DFT results

[r2SCAN] hexagonal SrCo6O11 (#194) (remark: the magnetic order is undecided): largest atomic moment = 2.62 μB, magnetisation = 0.42 T, lead of parallel spins over the best other order = 2 meV per magnetic atom
[r2SCAN] monoclinic La2AlGe2 (#15): largest atomic moment = 0.12 μB, magnetisation = 0.06 T, size of the spin polarisation at Fermi level = 10 %, lead of parallel spins over the best other order = 7 meV per magnetic atom